Formula; Case; Method; Remark; ¹⁷O quadrupolar coupling constant C_Q [MHz]; EFG asymmetry parameter η
amorphous InGaZnO_x (In/Ga/Zn molar ratio 3/2/1); O atom (bonded to 1 In and 2 Ga at 1.83 to 2.24 Å), melt-quench model no. 8, without defects; r2SCAN; "such values missed their lab check; a learned potential made the glass"; 4.76; 0.53